Simulation summary

PET-OMat-S (machine-learned potential) run on Zn2CuTi3 (space group P4/mmm) (remark: doubtful: the cell is unstable against strain in DFT) finished: bulk modulus B = 109 GPa
SCAN+rVV10 run on Sn4Ag3AuBa2 (space group P-4m2) finished: N(E) within ~0.4 eV of E_F = 0.459 states/eV per atom
r2SCAN+rVV10 run on CuPt4La2Si3 (space group C222), Ru at the Pt position (site 1 of 3), 1 in 12 finished: N(E) within ~0.4 eV of E_F = 0.465 states/eV per atom
MACE-MPA-0 (machine-learned potential) run on HfGeO4 (space group P21212) finished: Hill-averaged shear modulus G_H = 79.19 GPa, E_Hill = 207.9 GPa, VRH Poisson's ratio = 0.313, longitudinal sound velocity v_l (polycrystalline) = 6.033 km s⁻¹, transverse sound velocity v_t of the polycrystalline aggregate = 3.149 km s⁻¹, θ_D^el = 472.8 K
PBEsol run on Ga3Ni5 (space group Cmmm), Al at the Ga position (next to 4 Ga and 8 Ni), 1 in 12 finished: N(E) within ~0.4 eV of E_F = 0.465 states/eV per atom
MACE-MPA-0 (machine-learned potential) run on Ge, Zn substitutional, 1 in 54 finished: ΔE_sub = 0.4 eV
r²SCAN run on CsKSiH6 (space group F-43m), (110) surface, 8.6 Å film finished: EA = 1.8 eV
LDA run on AuSrSi (space group P-3m1), Ca at the Sr position, 1 in 18 finished: N(E) within ~0.4 eV of E_F = 0.628 states/eV per atom